crystal	symmetry	case	theory	surface energy γ [J m⁻²]
Hg4MgSeTe4 (010) surface	Imm2, No. 44	4.6 Å film	MACE-MPA-0 (machine-learned potential)	0.1